Simulation summary

With DFT (PBE), we obtain for Mn substituting for Zn in CdZnTe2 in P3m1 (under +2% of biaxial strain in the (0001) plane, 25% Mn) a net spin moment of the cell of 5 μB and a largest spin moment on one atom of 4.144 μB.
With WC, we obtain for a wurtzite magnesium telluride(101̄0) slab (16.0 Å thick film) an electron affinity of 3.5 eV.